{"compound": "NdNiGa", "space_group": "No. 62", "method": "r²SCAN", "high-energy cut-off of the phonon spectrum [meV]": 26}